Simulation summary

According to DFT (r2SCAN), Al2Pt2Ge [No. 164] has a crystallographic density Dx of 10.43 g/cm^3 and a DOS at EF of 0.249 per eV per atom.
At the DFT (r2SCAN) level, Hf2CaS4 [No. 12] shows a crystallographic density Dx of 5.68 g/cm^3, an atomization energy per atom of 5.70 eV per atom and a DOS at EF of 0.428 per eV per atom.
According to r²SCAN+rVV10, TlSiH2Cl [P21/m] has a crystallographic density Dx of 4.17 g/cm^3, an energy above the lowest-energy combination of other phases of 56 meV atom⁻¹ and an atomization energy per atom of 3.06 eV per atom.
According to DFT (r2SCAN), V2ScK2RbO8 [No. 164] has a crystallographic density Dx of 3.35 g/cm^3, an energy above the lowest-energy combination of other phases of -13 meV atom⁻¹ and an atomization energy per atom of 5.55 eV per atom.